First-principles data

r2SCAN+rVV10 run on NbReO6 in P-1 finished: compression modulus = 72 GPa
DFT (PBE) run on K4TiS4 in P-421c, spin-restricted finished: calculated density = 1.99 g/cm3, cohesive energy (E_coh) = 3.66 eV/atom